Calculated properties

[r²SCAN] Na3AuCo4O8 [Imm2, no. 44] (remark: doubtful): hole effective mass (harmonic mean over directions) = 4.133 m_e
[DFT-LDA] HgP2 [P4_32_12, no. 96] (remark: doubtful: it includes the strain energy of another functional's geometry): E_form = 0.02 eV atom⁻¹